{"formula": "CaMgSi", "sg": "F-43m", "xc": "HSE12s", "lowest optical phonon at the zone centre (negative if imaginary) [cm⁻¹]": 231.0}
{"formula": "CaIrRuGe2", "sg": "I-4m2", "xc": "hybrid DFT (HSE06)", "lowest optical phonon at the zone centre (negative if imaginary) [cm⁻¹]": 133.8}